DFT results

rhombohedral InGaO₃ [R32], biaxial ε_∥ = -1.5%, (101̄0) plane by DFT-PBE (remark: without LO-TO splitting) → maximum zone-center phonon frequency (no LO-TO splitting) 617 cm^-1
orthorhombic AuCuSn₈ [C222], uniaxial ε_[100] = +2%, ε_⊥ = 0 by DFT-PBEsol → elastic strain energy 2.628 meV/atom, uniaxial stress (tension positive) 1.871 GPa
Cu2AuAl [Fm-3m], at 7.5 GPa by DFT-r2SCAN (remark: without LO-TO splitting) → maximum zone-center phonon frequency (no LO-TO splitting) 265 cm^-1
cubic antiperovskite Ca₃SnO by DFT-PBEsol → wavenumber of the lowest-lying optical phonon at the Brillouin zone centre (negative if imaginary) 115.6 cm^-1
CoTi [Pm-3m] by DFT-PBE → volume 13.3 Å³/atom
wurtzite BN by DFT (LDA) → calculated bandgap 4.91 eV; vs measured: BN (hexagonal, P63/mmc): band gap = 6.4 eV (approximate)
orthorhombic ordered Cd₀.₁Zn₀.₉ [Amm2], under an applied pressure of 7.5 GPa by DFT-r2SCAN → cell parameter a 4.364 Å, unit-cell parameter b 2.709 Å, lattice parameter c 23.55 Å, ρ 8.359 g/cm3, average nearest-neighbor distance ⟨d_NN⟩ 2.646 Å, minimum distance from Cd to its nearest neighbors 2.709 Å
Ba2HfNbO6 [P4/mmm] by DFT-PBEsol → enthalpy of formation -3.21 eV atom⁻¹
monoclinic Sn₆SiC₅ [Cm] by PET-OMAD-S (machine-learned potential) → enthalpy of formation 0.88 eV atom⁻¹
tetragonal NaSn₅ [P4̄2₁m] by WC → DOS within ~0.4 eV of E_F 0.248 states/eV per atom
Zn8S2Se3Te3 [Pm] by CHGNet 0.3.0+D3(BJ) (machine-learned potential) → volume 23.7 Å³/atom
rutile HfO₂ [P4₂/mnm] by mBJ → orientationally averaged effective hole mass (harmonic average) 2.342 m0